compound; symmetry; case; method; remark; result
CdI2-type hafnium disulfide; -; +2% uniaxial strain along [1-100]; r2SCAN+D3(BJ)-ATM; -; volume 23 Å³/atom
tetragonal PbHfO2S; P4/mmm; at 9 GPa; PET-OMat-S (machine-learned potential); -; lowest optical phonon at the zone centre (negative if imaginary) -182.0 cm⁻¹
YNbO4; Pmn21; -; MACE-MPA-0 (machine-learned potential); -; lowest optical phonon at the zone centre (negative if imaginary) -46.50 cm⁻¹
MgZn6O7; Imm2; +3% biaxial strain in the (001) plane; DFT-PBE; -; "hole mass (harmonic mean over directions) 0.503 m_e; energy relative to the unstrained cell 6.383 meV/atom; mean in-plane stress, positive in tension 2.702 GPa"
tetragonal SrHfBi2Sb4; P4/mmm; +1% biaxial strain in the (001) plane; DFT-PBE; doubtful; density of states at the Fermi level 0.617 states/eV per atom
WMoSe4; P-6m2; +3% biaxial strain in the (0001) plane; PBE+D3(BJ); -; "energy relative to the unstrained cell 23.36 meV/atom; mean in-plane stress, positive in tension 6.103 GPa"
rhombohedral MgCuGaAl3O8; R3m; -; DFT-PBEsol; doubtful; "density of states within about 0.4 eV of the Fermi level 0.238 states/eV per atom; spin polarisation near the Fermi level -76.05 %"
monoclinic NbVO5; Cc; -; DFT-PBE; doubtful; electron effective mass 1.79 m_e
trigonal RhCo2Ag; P3m1; -; PET-OMat-S (machine-learned potential); without LO-TO splitting; highest zone-center phonon 284 cm-1
cubic Li2PdGa; F-43m; -; DFT-PBEsol; -; "density of states within about 0.2 eV of the Fermi level 0.361 states/eV per atom; mean Fermi velocity 8.565 10⁵ m/s; Drude plasma energy (mean over directions) 7.422 eV; resistivity times mean free path, ρλ (mean over directions) 8.259 10⁻¹⁶ Ω m²"
orthorhombic TiNbGa2; Pmmm; -0.75% biaxial strain in the (001) plane; SCAN; -; volume 16 Å³/atom
6H-zinc selenide; P6_3mc; started as P63mc; rSCAN; -; energy relative to the wurtzite structure -2.38 meV/atom